Task: estimate the r²SCAN+rVV10 result for the reaction O-SiHMe(OEt)* + O3 → O-SiH(OEt)(OOOMe)* (oxidant's insertion; following O-H* + SiHMe(OEt)2 → O-SiHMe(OEt)* + EtOH; the grafted Si is bonded to one O of the surface) on α-cristobalite SiO2(101) with single silanols (one OH per surface Si) at 4.9 per nm² (1.63 nm² supercell).
Answer: Bader charge of reacting Si (TS) 3.09 e and Bader charge of reacting C (TS) -0.35 e